crystal & space group & theory & remark & result \\
\hline
triclinic AgCu2PdCl6 & P-1 & r2SCAN+U+rVV10 & - & Ag 4d partial density of states at the Fermi level per eV per Ag atom 0.17; Cu 3d partial density of states at the Fermi level per eV per Cu atom 0.15; Pd 4d partial density of states at the Fermi level per eV per Pd atom 0.67; Cl 3p partial density of states at the Fermi level per eV per Cl atom 0.21 \\
HoAlF6 & Fm-3m & DFT-r2SCAN & 4f levels left out & theoretical minimum direct energy gap 8.13 eV \\
tetragonal CeRu4Sn6 & I-42m & DFT-r2SCAN & - & volume scaling exponent of the magnetic moment 2.57; modulus of hydrostatic compression 127 GPa \\
orthorhombic Sr2GaAlSe5 & Cmc2_1 & DFT-HSE06 & - & theoretical minimum direct energy gap 2.27 eV; theoretical band-gap energy (incl. SOC) 2.18 eV \\
Ge3Se2S & C2/m & DFT-r2SCAN & - & reflectance (λ = 450 nm) 72 %; reflectance (λ = 550 nm) 70 %; reflectance (λ = 633 nm) 64 %; reflectance (λ = 650 nm) 64 % \\
La2CoGa4Sn2 & I4/mmm & DFT-r2SCAN & - & incompressibility 70 GPa \\
cubic TiFe4Au & F-43m & DFT-r2SCAN & - & absolute value of the spin moment μS at the Ti site (SOC included) 1.16 μ_B; absolute value of the spin moment μS at the Fe site (SOC included) 2.71 μ_B; total ms (with SOC) 9.08 μB per formula unit \\
orthorhombic In3AsSe3 & Pmn2_1 & r2SCAN+rVV10 & - & electron effective mass along [100] 0.10 m_0; electron effective mass along the c axis 0.13 m_0; electron mass parallel to the b-axis 0.13 m_0 \\
monoclinic V4Cr2Ge3C3 & C2/c & DFT-r2SCAN & - & n(V 3d) per atom summed over filled states 3.9; occupied V 3d band center relative to the Fermi level -2.81 eV; n(Cr 3d) per atom summed over filled states 5.1; occupied Cr 3d band center relative to the Fermi level -2.69 eV; n(Ge 4s) per atom summed over filled states 1.4; occupied Ge 4s band center relative to the Fermi level -9.15 eV \\
Sr2InTcO6 & P21/c & DFT-r2SCAN & - & shortest Tc–O bond length 1.94 Å; shortest In–O bond length 2.12 Å; shortest Sr–O bond length 2.51 Å \\
hexagonal LaRh6SiSb3 & P-6m2 & DFT-r2SCAN & - & electronic density of states N(EF) with SO coupling 0.57 per eV per atom \\
triclinic YMoON2 & P1 & DFT-r2SCAN & - & theoretical E_gap 0.00 eV \\